At the r2SCAN meta-GGA level, KTlCu4Nb2S8 (Pm, monoclinic) (remark: doubtful: the cell and its end members may not have kept one structure) shows a mixing energy relative to KCu2NbS4 and TlCu2NbS4 in the Ama2 structure of -0.164 meV/atom.